DFT results

formula	symmetry	method	calculated band gap E_g [eV]
Be3HgS2Se2	R3m	PBE	0.6